Calculations on anti-CdI2-type Ti2O (uniaxial strain ∥ [1-100]: +2%) with LDA yield a DOS near E_F (about ±0.2 eV) of 0.360 states/eV per atom, a mean Fermi velocity ⟨v_F⟩ of 3.722 10⁵ m/s, an E_strain of 3.891 meV atom⁻¹ and a σ (uniaxial, tension positive) of 5.419 GPa.
Calculations on Co2RuSi2 [I4/mmm] (+1% biaxial strain in the (001) plane) with r2SCAN+SOC yield a DOS near E_F (about ±0.2 eV) of 1.147 states/eV per atom.
Calculations on HfZrMoAu [P4mm] (on the lattice of HfZrMoRh) with TPSS yield a DOS near E_F (about ±0.2 eV) of 0.748 states/eV per atom and a mean Fermi velocity ⟨v_F⟩ of 4.273 10⁵ m/s.
Calculations on GaRhHfMg [F-43m, No. 216] with PBEsol yield a DOS near E_F (about ±0.2 eV) of 0.497 states/eV per atom, a mean Fermi velocity ⟨v_F⟩ of 4.687 10⁵ m/s, a polycrystalline shear modulus in the Voigt-Reuss-Hill approximation of 42.00 GPa, an E_VRH of 113.8 GPa, an elastic modulus C11 of 155.5 GPa and an elastic modulus C12 of 117.6 GPa.
With HSE06, we obtain for NiCoO2 [R-3m] (+3.6% biaxial strain in the (0001) plane, other dimensions held) a DOS near E_F (about ±0.2 eV) of 0.090 states/eV per atom, an E_strain of 31.71 meV atom⁻¹ and a mean in-plane stress (negative in compression) of 13.88 GPa.
With PBEsol, we obtain for AuBaAs2 [Cmcm, No. 63] a DOS near E_F (about ±0.2 eV) of 0.355 states/eV per atom.
Calculations on B11 AuTi with vdW-DF3-opt1 yield a DOS near E_F (about ±0.2 eV) of 0.525 states/eV per atom and a mean Fermi velocity ⟨v_F⟩ of 4.252 10⁵ m/s.
With optB88-vdW, we obtain for NbHfP2 [R3m, No. 160] a DOS near E_F (about ±0.2 eV) of 0.586 states/eV per atom, a mean Fermi velocity ⟨v_F⟩ of 3.993 10⁵ m/s, an orientationally averaged unscreened plasma frequency of 4.005 eV, an ab-plane unscreened plasma frequency of 3.810 eV, a free-carrier plasma energy in the c direction of 4.367 eV and a bulk resistivity × MFP, directional mean of 13.08 10⁻¹⁶ Ω m².
With r2SCAN+SOC, we obtain for La2CaTe3 [P-3m1, No. 164] ([0001]–[1-100] shear strain: +5.4%) a DOS near E_F (about ±0.2 eV) of 0.443 states/eV per atom, an E_strain of 13.04 meV atom⁻¹ and a τ_shear of 2.326 GPa.
Calculations on SrNi2Cu3 [P6/mmm] with HSE06 (remark: doubtful) yield a DOS near E_F (about ±0.2 eV) of 0.280 states/eV per atom.
With r²SCAN, we obtain for ZrSi [Fm-3m, No. 225] a DOS near E_F (about ±0.2 eV) of 0.219 states/eV per atom, a mean Fermi velocity ⟨v_F⟩ of 4.657 10⁵ m/s, an orientationally averaged unscreened plasma frequency of 2.484 eV, a bulk resistivity × MFP, directional mean of 39.89 10⁻¹⁶ Ω m² and a ΔE relative to Cmcm of 230.9 meV atom⁻¹.
With optB88-vdW, we obtain for shandite-type In2Ni3Se2 a DOS near E_F (about ±0.2 eV) of 0.559 states/eV per atom.
With PBEsol, we obtain for ZnIrBa2N [P4/mmm, No. 123] (uniaxial strain ∥ [110]: -2%) a DOS near E_F (about ±0.2 eV) of 0.443 states/eV per atom, an E_strain of 0.873 meV atom⁻¹ and a σ (uniaxial, tension positive) of -0.564 GPa.
Calculations on D022 Ni3V with r²SCAN yield a DOS near E_F (about ±0.2 eV) of 0.617 states/eV per atom, a mean Fermi velocity ⟨v_F⟩ of 2.906 10⁵ m/s, an orientationally averaged unscreened plasma frequency of 3.896 eV, an ab-plane unscreened plasma frequency of 3.883 eV, a free-carrier plasma energy in the c direction of 3.922 eV and a bulk resistivity × MFP, directional mean of 12.16 10⁻¹⁶ Ω m².
With LDA, we obtain for CSi7 [Amm2, No. 38] a DOS near E_F (about ±0.2 eV) of 0.106 states/eV per atom.
Calculations on Co2NiGeSi2 [P4mm, No. 99] with LDA yield a DOS near E_F (about ±0.2 eV) of 0.654 states/eV per atom, a maximum local spin moment of 0.000 μB and a degree of spin polarisation around E_F of -14.11 %.
Calculations on CoIrZrMg [F-43m, No. 216] ((110) biaxial strain, ε = +1.5%) with MN15-L yield a DOS near E_F (about ±0.2 eV) of 0.335 states/eV per atom and a mean Fermi velocity ⟨v_F⟩ of 3.497 10⁵ m/s.
With r²SCAN, we obtain for AlCu2Ti [P4/mmm, No. 123] a DOS near E_F (about ±0.2 eV) of 0.766 states/eV per atom and a mean Fermi velocity ⟨v_F⟩ of 3.520 10⁵ m/s.
With LDA, we obtain for CoLa2Ge [R3m, No. 160] a DOS near E_F (about ±0.2 eV) of 1.092 states/eV per atom and a mean Fermi velocity ⟨v_F⟩ of 2.202 10⁵ m/s.
With rVV10, we obtain for Ge2Si3C3 [Pm, No. 6] a DOS near E_F (about ±0.2 eV) of 0.174 states/eV per atom.
With BLYP, we obtain for Mo2ZrCN2 [P3m1] a DOS near E_F (about ±0.2 eV) of 0.517 states/eV per atom.
With vdW-DF-cx, we obtain for W2Ta5 [R-3m, No. 166] a DOS near E_F (about ±0.2 eV) of 0.981 states/eV per atom.
With LDA, we obtain for Nb3Te2 [I4/mmm, No. 139] ((001) biaxial strain, ε = -2%) a DOS near E_F (about ±0.2 eV) of 0.486 states/eV per atom.
With PBEsol, we obtain for SrCr2C2 [I4/mmm] a DOS near E_F (about ±0.2 eV) of 0.881 states/eV per atom and a maximum local spin moment of 0.000 μB.
Calculations on NiZrGe [P63mc, No. 186] with r2SCAN+rVV10 yield a DOS near E_F (about ±0.2 eV) of 0.247 states/eV per atom.
With LDA, we obtain for Mo4W2TaHf [P4/mmm, No. 123] a DOS near E_F (about ±0.2 eV) of 0.577 states/eV per atom.
Calculations on Ir2LaB2C [I4/mmm, No. 139] with r2SCAN+SOC yield a DOS near E_F (about ±0.2 eV) of 0.384 states/eV per atom.
Calculations on V2CGe [R3m, No. 160] with r²SCAN yield a DOS near E_F (about ±0.2 eV) of 0.645 states/eV per atom, a mean Fermi velocity ⟨v_F⟩ of 2.946 10⁵ m/s, an orientationally averaged unscreened plasma frequency of 3.949 eV, an ab-plane unscreened plasma frequency of 4.273 eV, a free-carrier plasma energy in the c direction of 3.204 eV and a bulk resistivity × MFP, directional mean of 12.70 10⁻¹⁶ Ω m².
Calculations on Cu2CoBaO4 [P4/mmm, No. 123] (constrained to the SrCoCu2O4 lattice) with optB86b-vdW yield a DOS near E_F (about ±0.2 eV) of 0.692 states/eV per atom, a degree of spin polarisation around E_F of -76.37 % and a maximum local spin moment of 1.352 μB.
With HSE06, we obtain for TaAl [P213] a DOS near E_F (about ±0.2 eV) of 0.555 states/eV per atom.
Calculations on RuHf4 [I4/m, No. 87] with HSE06 yield a DOS near E_F (about ±0.2 eV) of 0.869 states/eV per atom.
Calculations on Sc2Se [P63/mmc, No. 194] with LDA yield a DOS near E_F (about ±0.2 eV) of 1.794 states/eV per atom.